Computed values

crystal; theory; remark; n-type barrier height [eV]; p-type barrier height [eV]
SrMg (100) on Ba3SiO5 (112); r2SCAN+rVV10 with HSE06 band edges; this method failed a lab check: a barrier's change between two metals on one substrate; 1.65; 3.29
Al (100) on La2O2Se (01-11); r2SCAN+rVV10 with HSE06 band edges; this method failed a lab check: a barrier's change between two metals on one substrate; 0.900; 2.36
LaZn (110) on GaSb (110); r2SCAN+rVV10 with HSE06 band edges; this method failed a lab check: a barrier's change between two metals on one substrate; 0.302; 0.313
W (111)–ZrSe2 monolayer interface; r2SCAN+rVV10 with HSE06 band edges; "the sheet didn't stay whole; this method failed a lab check: a barrier's change between two contacts, against spectra"; 0.354; 0.689